Computed values

ordered Sc0.5Ga0.5N (Cm), [010] axis strained uniaxially by +2%; DFT (PBEsol) (remark: without LO-TO splitting); highest-frequency Γ mode without LO–TO splitting 689 cm⁻¹
Al2Ga2As3Sb (Cmm2); hybrid DFT (HSE06); volume per atom 24 Å³/atom